Calculated properties

DFT-r2SCAN gives SnNb6S8 (P-3) a principal component of the electric field gradient at the tin site of -44.1 ×10²¹ V/m², a ηQ(Sn) of 0.00, a principal component of the electric field gradient at the niobium site of -2.01 ×10²¹ V/m², a ηQ(Nb) of 0.84, a Nb quadrupolar coupling magnitude of 15.6 MHz and a highest NQR transition frequency for Nb of 2.44 MHz.
DFT-r2SCAN predicts that SrRh4In2Ge4 (I-42m) has a principal component of the electric field gradient at the indium site of -21.7 ×10²¹ V/m², a ηQ(In) of 0.53, an In quadrupolar coupling magnitude of 405 MHz, a highest NQR transition frequency for In of 66.0 MHz, a principal component of the electric field gradient at the germanium site of -19.0 ×10²¹ V/m² and a ηQ(Ge) of 0.19.
r2SCAN+U gives Mn3Ta2O8 (I41/a) a principal component of the electric field gradient at the tantalum site of 20.7 ×10²¹ V/m², a ηQ(Ta) of 0.25, a Ta quadrupolar coupling magnitude of 1584 MHz and a highest NQR transition frequency for Ta of 337 MHz.
DFT-r2SCAN gives Y₃ZnGa₃Ge₂ (P6̄2m) a principal component of the electric field gradient at the gallium site of -3.62 ×10²¹ V/m², a ηQ(Ga) of 0.44, a Ga quadrupolar coupling magnitude of 15.0 MHz, a highest NQR transition frequency for Ga of 7.73 MHz, a principal component of the electric field gradient at the germanium site of -11.0 ×10²¹ V/m² and a ηQ(Ge) of 0.00.
r2SCAN+rVV10 gives RbPb2InCl8 (P2/m) a principal component of the electric field gradient at the indium site of 2.68 ×10²¹ V/m², a ηQ(In) of 0.29, an In quadrupolar coupling magnitude of 50.1 MHz and a highest NQR transition frequency for In of 8.29 MHz.
DFT-r2SCAN gives K₂LiInP₂ (Cmce) a principal component of the electric field gradient at the lithium site of 0.024 ×10²¹ V/m², a ηQ(Li) of 0.99, a Li quadrupolar coupling magnitude of 0.024 MHz, a highest NQR transition frequency for Li of 0.014 MHz, a principal component of the electric field gradient at the indium site of 1.20 ×10²¹ V/m² and a ηQ(In) of 0.94.
DFT-r2SCAN gives RbLa(CO₃)₂ (C2/c) a principal component of the electric field gradient at the rubidium site of -1.86 ×10²¹ V/m², a ηQ(Rb) of 0.78, a Rb quadrupolar coupling magnitude of 6.00 MHz, a highest NQR transition frequency for Rb of 3.29 MHz, a principal component of the electric field gradient at the lanthanum site of -6.04 ×10²¹ V/m² and a ηQ(La) of 0.80.
DFT-r2SCAN predicts that TiNb₃Al₄ (Pmn2₁) has a principal component of the electric field gradient at the titanium site of 4.65 ×10²¹ V/m², a ηQ(Ti) of 0.35, a Ti quadrupolar coupling magnitude of 27.8 MHz and a highest NQR transition frequency for Ti of 5.88 MHz.
r2SCAN+U predicts that brannerite-type MnV₂O₆ (C2/m) has a principal component of the electric field gradient at the manganese site of -4.84 ×10²¹ V/m², a ηQ(Mn) of 0.96, a Mn quadrupolar coupling magnitude of 38.6 MHz, a highest NQR transition frequency for Mn of 10.3 MHz, a principal component of the electric field gradient at the vanadium site of 5.15 ×10²¹ V/m² and a ηQ(V) of 0.33.
DFT-r2SCAN gives CaLa₃Rh₄O₁₂ (Pm) a principal component of the electric field gradient at the calcium site of -2.92 ×10²¹ V/m², a ηQ(Ca) of 0.06, a Ca quadrupolar coupling magnitude of 2.88 MHz and a highest NQR transition frequency for Ca of 0.618 MHz.
DFT-r2SCAN predicts that YPt₂CuSi₂ (P3̄m1) has a principal component of the electric field gradient at the silicon site of 2.88 ×10²¹ V/m² and a ηQ(Si) of 0.00.
r2SCAN+U+rVV10 predicts that K₂AgCuCl₆ (C2/m) has a principal component of the electric field gradient at the potassium site of -0.69 ×10²¹ V/m², a ηQ(K) of 0.63, a K quadrupolar coupling magnitude of 1.00 MHz, a highest NQR transition frequency for K of 0.532 MHz, a principal component of the electric field gradient at the silver site of -2.91 ×10²¹ V/m² and a ηQ(Ag) of 0.84.
DFT-r2SCAN gives MgGaSn2 (P4/mmm) a principal component of the electric field gradient at the magnesium site of -0.04 ×10²¹ V/m², a ηQ(Mg) of 0.00, a Mg quadrupolar coupling magnitude of 0.194 MHz, a highest NQR transition frequency for Mg of 0.058 MHz, a principal component of the electric field gradient at the gallium site of -1.12 ×10²¹ V/m² and a ηQ(Ga) of 0.00.
DFT-r2SCAN predicts that AgAlSi₃O₈ (P1̄) has a principal component of the electric field gradient at the silver site of 8.40 ×10²¹ V/m², a ηQ(Ag) of 0.73, a principal component of the electric field gradient at the aluminum site of -0.71 ×10²¹ V/m², a ηQ(Al) of 0.20, an Al quadrupolar coupling magnitude of 2.53 MHz and a highest NQR transition frequency for Al of 0.753 MHz.
DFT-r2SCAN gives SrYAu₂ (P4/mmm) a principal component of the electric field gradient at the strontium site of -4.12 ×10²¹ V/m², a ηQ(Sr) of 0.00, a Sr quadrupolar coupling magnitude of 30.4 MHz, a highest NQR transition frequency for Sr of 5.06 MHz, a principal component of the electric field gradient at the yttrium site of 2.95 ×10²¹ V/m² and a ηQ(Y) of 0.00.
DFT-r2SCAN predicts that Y₂PdPt₄Al₃ (P4̄m2) has a principal component of the electric field gradient at the yttrium site of 5.94 ×10²¹ V/m², a ηQ(Y) of 0.29, a principal component of the electric field gradient at the palladium site of -3.48 ×10²¹ V/m², a ηQ(Pd) of 0.00, a Pd quadrupolar coupling magnitude of 55.5 MHz and a highest NQR transition frequency for Pd of 16.6 MHz.